Nb-Co compound Nb2Co7 (space group No. 12), (001) facet, 5.8 Å film / PBEsol / nearest-neighbor distance averaged over all atoms: 2.421 Å / separation of the film's two opposite outermost atomic planes: 4.039 Å / min. internuclear distance: 2.257 Å
Ti2Co (space group I4/mcm), (100) surface, 8.7 Å film / PBEsol / WF: 2.9 eV
lanthanum platinum aluminum silicide (LaPtAlSi2) (space group No. 107), (100) facet, 13.0 Å film / r2SCAN+SOC / calculated bandgap energy: 0.0 eV
Nb-Ru-Rh-Al compound NbRuRhAl (space group No. 99), (110) facet, 6.3 Å film / r2SCAN+SOC (remark: doubtful: it includes the strain energy of another functional's geometry) / surface energy σ: 2.2 J/m²